At the r2SCAN meta-GGA level, Ti₂TcFe (space group P4/mmm, No. 123) shows an incompressibility of 155 GPa.
At the r²SCAN+rVV10 level, In₃₂P₃₁I (space group P4̄3m, No. 215) shows an incompressibility of 62 GPa.